Cl5Cs2CuPd [P4/mmm], (101) face by r²SCAN -> surface energy per unit area 0.13 J/m^2
Cu4LiTh [Cmmm], (221) face by r²SCAN -> surface energy per unit area 1.29 J/m^2
La2W3O12 [C2/c], (023) surface by r²SCAN -> surface energy per unit area 0.62 J/m^2
CGd2 [P-3m1], (01-13) face by r²SCAN -> surface energy per unit area 0.84 J/m^2
SrAl2O4 [P21], (011) surface by r2SCAN+rVV10 -> surface energy per unit area 1.59 J/m^2
AcO9Ta3 [Pnma], (001) face by r²SCAN -> surface energy per unit area 1.01 J/m^2
Ag3Ba4Si20 clathrate, (221) face by r²SCAN -> surface energy per unit area 0.89 J/m^2
Fe9Ga [P4/m], (201) surface by r²SCAN -> surface energy per unit area 2.47 J/m^2